{"formula": "O2 on O-precovered Re(0001) (θO = 3/8 ML, O away from the pair)", "xc": "the mean of r2SCAN and BEEF-vdW", "activation energy for O2 dissociation [eV]": 0.00, "adsorption energy of dissociatively adsorbed O2 [eV]": -6.32, "φ of the starting surface before O2 is added [eV]": 5.53}
{"formula": "O2 on the bare Ru(0001) surface strained by +2%", "xc": "BEEF-vdW (Quantum ESPRESSO)", "activation energy for O2 dissociation [eV]": 0.00, "adsorption energy of dissociatively adsorbed O2 [eV]": -5.26, "φ of the starting surface before O2 is added [eV]": 5.03}
{"formula": "O2/Ir(111) (θO = 1/4 ML)", "xc": "r2SCAN (VASP)", "activation energy for O2 dissociation [eV]": 0.00, "adsorption energy of dissociatively adsorbed O2 [eV]": -2.70, "φ of the starting surface before O2 is added [eV]": 5.87}